First-principles data

hybrid DFT (HSE06) run on ReNi8 in I4/mmm finished: theoretical energy band gap = 0.00 eV
hybrid DFT (HSE06) run on alpha-ThSi2-type LaGe2 in I41/amd, +0.5% uniaxial strain along [001] finished: theoretical energy band gap = 0.00 eV [experiment: unstrained LaGe2 (ThSi2 type (tI12), I41/amd): band gap 0 eV (a metal, no gap)]
r2SCAN+SOC run on Zr6SnSi in Pm-3 finished: ΔH_f = -0.37 eV/atom
DFT-PBEsol run on 2H-AlP, -1.6% biaxial strain in the (0001) plane finished: mean atomic volume = 20.0 Å^3/atom
PET-MAD-S 1.6 (machine-learned potential) run on vanadium ruthenium silicide (VRu2Si) in P4/mmm finished: mean atomic volume = 12.8 Å^3/atom
HSE12s run on cobalt boride (CoB) in P6_3/mmc, on the lattice of IrB finished: theoretical energy band gap = 0.00 eV [experiment: unstrained CoB (Pnma): band gap 0 eV (a metal, no gap)]
hybrid DFT (HSE06) run on francium potassium hydride (Fr2KH3) in I4/mmm finished: theoretical direct gap E_g,dir = 3.162 eV
GW (G0W0 from HSE06) run on CGe2Si5 in I-42m, +0.75% shear strain between [110] and [001] finished: theoretical direct gap E_g,dir = 1.000 eV